Calculated properties

Crystal, Symmetry, Method, Frequency of the lowest Γ-point optical mode (negative values denote imaginary frequencies) [cm^-1]
Li2BaSiO4, I-42m, rigid-ion Morse (force field), 139.0
Fe3Se2, Cmcm, PET-OMat-S (machine-learned potential), 62.42